First-principles data

| formula | space group | case | theory | remark | substitutional energy [eV] |
|---|---|---|---|---|---|
| barium platinum germanide BaPtGe3 | I4mm, #107 | gallium incorporated on the germanium sublattice (5-fold site), sublattice concentration 1/15 | HSE | - | -0.07 |
| MAX-phase Ti2GaC | - | tungsten incorporated on the gallium sublattice, sublattice concentration 1/8 | r²SCAN | - | 3.02 |
| corundum-type Ga2O3 | - | hydrogen incorporated on the oxygen sublattice, sublattice concentration 1/24 | MACE-MPA-0 (machine-learned potential) | - | 3.83 |
| TiWCN | P3 | V substituting for Ti (site 3 of 3), 1 in 9 | r2SCAN+rVV10 | - | 0.60 |
| lithium niobium oxide LiNbO3 | Pm, #6 | phosphorus incorporated on the oxygen sublattice (2-fold site), sublattice concentration 1/18 | LAK | doubtful: it includes the strain energy of another functional's geometry | 5.92 |
| La-Pd-In-Ga compound La2Pd3InGa4 | C222, #21 | silicon incorporated on the gallium sublattice (site 1 of 3), sublattice concentration 1/12 | SevenNet-0 (machine-learned potential) | - | -0.22 |
| NbMoSi2C4 | P3m1 | P substituting for Si (site 1 of 2), 1 in 8 | r2SCAN+SOC | - | 0.78 |
| hafnium ruthenium germanide HfRuGe | Cc, #9 | tin incorporated on the germanium sublattice (next to 3 Hf and 6 Ru), sublattice concentration 1/12 | MACE-MPA-0 (machine-learned potential) | - | 0.90 |
| Mg-La-Au-Ag compound Mg4La2AuAg | Amm2, #38 | aluminum incorporated on the magnesium sublattice (next to 2 Ag, 1 Au, 5 La and 4 Mg), sublattice concentration 1/16 | mBEEF | doubtful: it includes the strain energy of another functional's geometry | -0.15 |
| Hg5ZnSeTe5 | P1, #1 | antimony incorporated on the tellurium sublattice (site 4 of 5), sublattice concentration 1/15 | r2SCAN+SOC | doubtful: it includes the strain energy of another functional's geometry | 0.95 |
| AuPSe4 | P-1, #2 | arsenic incorporated on the phosphorus sublattice, sublattice concentration 1/6 | r2SCAN+D3(BJ) | - | 0.59 |
| Hf3GeCN | P-3m1, #164 | aluminum incorporated on the germanium sublattice, sublattice concentration 1/6 | SevenNet-0 (machine-learned potential) | - | 0.41 |